PBEsol ΔSCF on r2SCAN+rVV10 geometries run on a-HfO₂ with F coverage of 6.7 nm⁻², surface Hf atom (bonded to 5 F and O, and to N of the adsorbate; 1.7 Å below the adsorbate-free surface's top heavy atom) beside intact adsorbed N2H4, adsorbate coverage of 0.84 per nm² (remark: its lab check passed, but had no case like this; one small patch, and a learned potential made the glass; the surface is metastable, as it has a lower form; a bond of the surface opens; less sure for a transition metal in a compound) finished: XPS chemical shift of Hf 4f7/2 from the substrate component = 1.24 eV
HSE06 on r2SCAN geometries run on cubic CdTe (F4̄3m), Na_Cd at the Te core of the 30° Shockley partial dislocation, Burgers vector 1/6⟨112⟩, line direction ⟨110⟩, glide plane (111), lowest-energy core found, one defect per 18.5 Å of line (remark: the same calculation in r2SCAN missed its lab check in Si; the core shifts or is rebuilt, so it depends on the defects' spacing; includes the potential of a charged line, which depends on the cell) finished: defect–dislocation interaction energy, attraction counted as positive, Fermi energy 0.82 eV above the valence band edge = 0.68 eV, defect–dislocation interaction energy, attraction counted as positive, Fermi energy 1.46 eV above the valence band edge = 0.03 eV
r2SCAN meta-GGA run on amorphous ternary oxide containing indium and zinc in a mole ratio of 2 to 1, In atom (with a share of the trapped electrons; neighbours O at 2.10, 2.10 and 2.34 Å; H at 2.39 Å; nearest metal In at 2.78 Å; 1.41 Å from the defect) at an O vacancy holding one H (charge -1; as H on metal; the missing O was bonded to 2 In and 1 Zn; nearest metals In at 1.4 Å, In at 2.0 Å, Zn at 3.1 Å, Zn at 3.2 Å and In at 3.7 Å) (remark: a learned potential made the glass; metals trap two of the electrons, and in HSE06 such forms are almost never as stable as charge +1; includes a lasting rearrangement of the glass) finished: Δns in the atomic sphere relative to the same atom without the defect = 0.14
HISS run on C_O-H complex near the a-Al₂O₃/a-InGa₃Zn₂O₈ interface, at a depth of 1.0 Å in amorphous InGa₃Zn₂O₈ from interface 1 (remark: one site in one model; includes a wider rearrangement of the stack; the passivant doesn't stay bonded at the defect; an unsure charge correction; not checked against measurements) finished: E_bind of H (isolated-atom reference, positive = stable against loss of the atom), same charge +3 with and without the atom = 2.75 eV
r2SCAN+rVV10 run on amorphous Na2Si2O5, reaction Si-O + HF → Si-F + H-O of one molecule with one Si-O bond, at one 1.61 Å bond picked as typical, with the attacked Si bonded to 4 O, and the leaving O to 2 Si at an angle of 162° to the bond, before the molecule comes (remark: a learned potential made the glass) finished: Bader charge on the attacked Si atom = 3.26 e, QTAIM charge of the leaving O atom = -1.66 e
HSE06 at r2SCAN's lattice run on cubic diamond (C), complex formed by a substitutional Al impurity and a substitutional N impurity (AlC–NC), charge -1, Cs symmetry, atom: the defect's N, with 2 C and 1 Al as neighbours finished: ωE (stiffest axis, all other atoms clamped) = 1057 1/cm
ωB97X-D3(BJ) run on gas-phase protolysis Ni(CH2CHCH2)Cp + CH3SH → Ni(CH2CHCH2)(CH3S) + CpH finished: reacting Ni-C bond length in reactant 1 = 2.08 Å, MBO(Ni–C) for the reacting bond in the first reactant = 1.74, Hirshfeld stockholder charge of the first reactant's nickel atom = 0.10 e, length of the reacting H–S bond in the second reactant = 1.34 Å, Mayer bond order of the second reactant's reacting hydrogen–sulfur bond = 0.98
r2SCAN+rVV10 run on Ru(0001)-(2×2)-O (hcp hollow, 1/4 ML), band of the antisymmetric C-H stretch of CH3 bonded to Pt (6 modes per cell) at the reacting site after the step Pt(MeCp)Me3 → C9H15Pt* + H* (Pt(MeCp)Me3 dissociates at a C-H bond of the ring's methyl), cell covering 1.0 square nanometres (remark: such values missed their lab check in r2SCAN+rVV10; the product may have lower forms) finished: min. harmonic freq. in the band = 3087 1/cm, harmonic wave number of the uppermost mode in the band = 3129 1/cm